Simulation summary

[r2SCAN] C49 HfSi2 [Cmcm]: formation energy = -0.56 eV/atom
[r2SCAN+rVV10] Ba3Ag4S5 [P-1]: formation energy = -1.27 eV/atom
[r2SCAN+rVV10] AcInTe2 [Fm-3m]: formation energy = -1.18 eV/atom
[r2SCAN] yttrium rhodium boride (YRh4B4) [P42/nmc]: formation energy = -0.64 eV/atom
[r2SCAN+rVV10] CsCaPO4 [P63]: formation energy = -2.83 eV/atom
[r2SCAN] Sm3ReO8 [P21/c]: formation energy = -3.10 eV/atom
[r2SCAN] cesium silver rhodium fluoride (Cs2AgRhF6) [Fm-3m]: formation energy = -2.28 eV/atom
[HSE06+D3] MoSeBr [F-43m]: formation energy = -0.70 eV/atom
[r2SCAN+rVV10] Y2OsHg [Fm-3m]: formation energy = -0.32 eV/atom
[PBEsol] Ac2SbTe [I41/amd]: formation energy = -1.41 eV/atom
[PBE] LiPtAl2 intermetallic [Fm-3m]: formation energy = -0.82 eV/atom
[BEEF-vdW] HfCoGa5 intermetallic [P4/mmm]: formation energy = -0.30 eV/atom
[r2SCAN+rVV10] TaTe2I2 [P-1]: formation energy = -0.37 eV/atom
[r2SCAN] terbium rhenium silicide (TbRe4Si2) [Cmmm]: formation energy = -0.49 eV/atom
[r2SCAN] magnesium iridium boride (MgIr3B2) [I-4m2]: formation energy = -0.41 eV/atom
[r2SCAN] BiCaBa2LiI4 [Cmc21]: formation energy = -1.65 eV/atom
[r2SCAN+rVV10] InBiGeO6 [P312]: formation energy = -1.49 eV/atom
[r2SCAN+rVV10] GdIBrCl [C2/m]: formation energy = -2.11 eV/atom
[r2SCAN] Ba3La2Gd2O9 [R3]: formation energy = -3.34 eV/atom
[r2SCAN] gallium aluminum oxide (GaAlO3) [Pna21]: formation energy = -2.69 eV/atom
[r2SCAN] CaLaNi4 intermetallic [P63mc]: formation energy = -0.17 eV/atom
[r2SCAN] lithium nickel silicide (Li2NiSi3) [P63/mmc]: formation energy = -0.34 eV/atom
[r2SCAN] dysprosium copper sulfide (DyCuS2) [Pnma]: formation energy = -1.61 eV/atom
[PBEsol] NdAsO4 [I41/amd]: formation energy = -2.39 eV/atom